Calculated properties

Q: What does r2SCAN+rVV10 give for the reaction Ge-Se + H2 → Ge-H + H-Se of one molecule with one Ge-Se bond in vitreous GeSe (at one 2.38 Å bond picked as typical, with the attacked Ge bonded to 2 Se and 2 Ge, and the leaving Se to 2 Ge at an angle of 105° to the bond) (remark: a learned potential made the glass)?
A: The ΔZPE of the pre-reaction complex (vs. free molecule + bare glass) is 0.12 eV and the change in zero-point energy on reaction (from the free molecule and the empty glass) is 0.13 eV.